## CaAu5 (space group F-43m)
r2SCAN meta-GGA results
D(E) averaged from about 0.4 eV below to about 0.4 eV above E_F: 0.307 states/eV per atom

## TaMoN₂ (space group #143), Sn on the Mo site (site 2 of 3), 1 out of 9
r2SCAN+SOC results
D(E) averaged from about 0.4 eV below to about 0.4 eV above E_F: 0.449 states/eV per atom